Compound, Space group, Case, Functional, Remark, Result
ilmenite-type MgSnO₃, "R3̄, rhombohedral", -, DFT-r2SCAN, doubtful: it includes the strain energy of another functional's geometry, heat of formation -2.4 eV per atom
NbMo2, P-3m1, "(10-10) surface, 7.9 Å film", DFT-PBE, doubtful: it includes the strain energy of another functional's geometry, γ_surf 2.5 J m-2
monoclinic Si₇Ge₃CSn₃, "Cm, monoclinic", -, PET-MAD-S 1.6 (machine-learned potential), -, heat of formation 0.2 eV per atom
orthorhombic Ga₄AlP₅, "Imm2, orthorhombic", "neutral point defect V_P (next to 2 Al and 2 Ga), 30-atom supercell, referenced to the pure elements", DFT (LDA), doubtful: it includes the strain energy of another functional's geometry, E_form 4.2 eV